Formula & System & Theory & Voronoi spin population of the atom [electrons] \\
\hline
m-hafnium oxide & Nb–vacancy defect pair (Nb$_{Hf}$–V$_{O}$), charge +2, spin 1/2, on the O site with 3 Hf at a mean 2.08 Å, about C1 symmetry, nucleus: Hf with 6 O at 2.02 to 2.21 Å, 3.47 Å from the atom with the most spin & r²SCAN on HSE06 geometries & 0.125 \\